Calculated properties

rev-vdW-DF2 run on reaction Rh(C2H4)2(Cp)* + O* → Rh(cyclo[CCHCHCHCH])(C2H4)2* + OH* on Rh(111) precovered with 10.2 O per nm², cell cross-section 1.57 nm^2 (remark: this method missed its lab check on clean surfaces' barriers; includes a transfer of charge that depends on the cell, and is probably overstated) finished: activation energy relative to the separately adsorbed reactants = 1.14 eV
rev-vdW-DF2 run on the reaction dmbd* + O* → CH3C(CH2)C(CH2)CH2* + OH* on Ru(10-15), dmbd: 2,3-dimethylbutadiene (remark: this method missed its lab check) finished: activation energy relative to the separately adsorbed reactants = 1.76 eV
optB88-vdW//rev-vdW-DF2 run on NH3 + I → NH2 + HI reaction with all species adsorbed on Mo(321) (remark: the same calculation in rev-vdW-DF2 missed its lab check) finished: activation energy relative to the separately adsorbed reactants = 1.46 eV
RPBE//rev-vdW-DF2 run on the reaction (Cp)* + O* → cyclo[CCHCHCHCH]* + OH* on Ir(111) finished: activation energy relative to the separately adsorbed reactants = 1.71 eV